Simulation summary

We ran r2SCAN meta-GGA on the N<sub>As</sub> defect in ZB indium(III) arsenide (uncharged) (remark: the host's gap nearly or wholly closes in this functional) and found that its stretching force constant between N and In (the 4 nearest In) is 4.5 eV/Å².